Simulation summary

[r2SCAN meta-GGA] In2Al4NP5 [P1], neutral Al vacancy (site 3 of 4), 24-atom cell (remark: doubtful: the moment doesn't fit the electron count, so bands are partly filled on this k-mesh): net spin magnetisation per cell = 0.750 μ_B, largest atomic spin magnetic moment = 0.171 μ_B
[WC] HgCsSb [P6_3/mmc], Ge_{Sb} defect, 1 in 8 (remark: doubtful: the moment doesn't fit the electron count, so bands are partly filled on this k-mesh): net spin magnetisation per cell = 0.839 μ_B, largest atomic spin magnetic moment = 0.456 μ_B
[TPSS] monoclinic sodium hydroxide, F_{i}[0] defect, 24-atom cell: net spin magnetisation per cell = 0.999 μ_B, largest atomic spin magnetic moment = 0.160 μ_B
[GGA-PBE] GaInPAs [R3m], In_{As}[0] defect, 28-atom cell (remark: doubtful: the moment doesn't fit the electron count, so bands are partly filled on this k-mesh): net spin magnetisation per cell = 0.678 μ_B, largest atomic spin magnetic moment = 0.085 μ_B